First-principles data

With r²SCAN ΔSCF on r²SCAN+rVV10 geometries, we obtain for a surface Zn atom (bonded to 4 O, and to F of the adsorbate; 1.1 Å below the adsorbate-free surface's top heavy atom) beside reacted ClF3 (split into ClF2 (on O and Zn) and F (on Zn)) on hydroxylated wurtzite ZnO(0001), with 5.6 bridging OH per nm² (coverage 0.92 per nm²) (remark: its lab check passed, but had no case like this; the slab has an unscreened polarization field; the slab's own field lowers the top's lines by roughly 0.2 eV against the substrate's; other products may be lower) a core-level Zn 2p3/2 binding-energy shift (relative to the substrate's own line) of 0.22 eV and an initial-state part of the Zn 2p3/2 shift (relative to the substrate's own line) of -0.16 eV.
With PBEsol on rescaled r²SCAN geometries, we obtain for a free-standing 0.73 nm thick (100) film of PtAl [P213] (6 atomic layers, both faces Al/Pt-terminated and cut 0.92 Å above the next Al/Pt layer, with 4.2 O atoms/nm² adsorbed in an ordered layer on the top face, 300 K, current along the more conductive in-plane <100> axis) (remark: not checked against measurements) a ballistic conductance per width (Fermi level shifted by -0.2 eV) of 3.10 G₀/nm, a ballistic conductance per width (Fermi level shifted by -0.1 eV) of 3.07 G₀/nm, a ballistic conductance per width (Fermi level shifted by +0.1 eV) of 2.58 G₀/nm and a ballistic conductance per width (Fermi level shifted by +0.2 eV) of 1.85 G₀/nm.
With HSE06-D3(BJ)//r²SCAN+rVV10, we obtain for HfF4(-111) (1.78 nm² cell) a highest occupied level of the slab (relative to vacuum) of -11.70 eV and a lowest unoccupied level of the slab (relative to vacuum) of -4.09 eV.
Calculations on the reaction NiCp(NO)* → Ni(Cp)* + NO* on Ni-terminated δ-Ni2Si(100) (axes b < a < c) precovered with 22.9 Ni per nm² (simulation cell of 1.05 nm² in the surface plane) with harmonic transition-state theory on rev-vdW-DF2 (remark: this method missed its lab check on clean surfaces' barriers; the barrier may be too high, as the path starts above the reactants' lowest state; the program warned about an electronic state; only an estimate, as no saddle converged; may be too fast, as any rise to the separated fragments isn't counted) yield a log10 of the forward rate constant in s⁻¹ (200 °C) of 9.2, a log10 of the forward rate constant in s⁻¹ (300 °C) of 9.9, a log10 of the forward rate constant in s⁻¹ (400 °C) of 10.4 and a log10 of the reaction probability per collision from the gas (300 °C) of 0.0.
With RPBE//rev-vdW-DF2, we obtain for the surface reaction SiH3CH3* → SiH2CH3* + H* over NiSi(111) (Ni/Si termination) at an iPr-amd coverage of 1.3 per nm² (1.54 nm² cell, iPr-amd: N,N'-diisopropylacetamidinate) (remark: only an estimate, as no saddle converged) a reverse activation barrier from the separately adsorbed products of 1.47 eV and an energy of the transition state relative to the gas-phase reactant of 1.09 eV.
With rev-vdW-DF2, we obtain for the band of the C-H stretch of CH3 bonded to N (one mode per cell) at the reacting site after the step SiMe3(NMe2) → SiMe3* + NMe2* on α-quartz SiO2(0001), bare and siloxane-reconstructed (lateral cell size 1.4 nm²) (remark: the product may have lower forms) a mean length of the stretching bonds of 1.094 Å.
With r²SCAN+rVV10, we obtain for the short-circuited Au/PbZr0.5Ti0.5O3/Au heterostructure (tetragonal P4mm film, all layers (001)-oriented) (17 cation planes thick, ending in (Zr,Ti)O2, ordered alloy, fcc Au strained to fit the film, abrupt single-domain model, at the interface that the polarization points away from) (remark: not checked against measurements) a distance from the film's outermost cations to the electrode's first plane of 2.55 Å, a buckling of the electrode's first plane of 0.00 Å, a Bader charge of the nearer half of the electrode of 1.52 e/nm², a mean Bader charge of the film's outermost O of -1.18 e and a greatest height of the film's O beyond its outermost cations of 0.31 Å.
Calculations on the aqueous Si(SiH3)3–Cl + H2O reaction (Si–Cl cleavage, cluster model of Si following a halogen etch) (in neat water with 2 additional explicit waters, associative route) with LC-ωPBE-D3(BJ)/SMD//B3LYP-D4 (remark: this method missed its lab check; the change with temperature is unreliable) yield a log10 of the Eyring rate per bond in s⁻¹ (80 °C, in pure water) of 6.5 and a log10 of the Eyring rate per bond in s⁻¹ (160 °C, in pure water) of 6.1.